DFT results

WMo₂N₃ [P-6m2] by PET-OMat-S (machine-learned potential) => shear modulus (Hill average) 219.2 GPa, Young's modulus (Hill average) 543.6 GPa, energy relative to the P-3m1 order -0.076 meV/atom
MoOS [P4/nmm] by PBE+D3(BJ) => lattice constant a 3.219 Å, lattice constant c 7.799 Å, density 5.920 g/cm³, mean distance to the nearest neighbour 2.248 Å